Within GGA-PBEsol, C<sub>2</sub>SiTa [P3m1] is found to have an enthalpy of formation of 0.01 eV per atom.
rock salt CNb was studied in SevenNet-0 (machine-learned potential) (remark: without LO-TO splitting), where its highest-frequency Γ mode without LO–TO splitting equals 383 cm⁻¹. Experimentally, CNb (Fm-3m) has a zone-centre TO phonon of 17 THz, or 567 cm⁻¹ (zone-centre optical mode, TO and LO not distinguished).
Within GGA-PBEsol, BiCaLi [P4/nmm] is found to have a single-crystal elastic constant C13 of 22.46 GPa, a single-crystal elastic constant C33 of 45.52 GPa, a single-crystal elastic constant C44 of 26.76 GPa, a ν<sub>H</sub> of 0.209, a longitudinal wave speed c<sub>L</sub> in a polycrystal of 3.510 km s⁻¹ and a polycrystalline shear wave velocity of 2.129 km s⁻¹.
Within GGA-PBE, ScAlO3 [R32] is found to have an electron band mass of 1.83 m_e.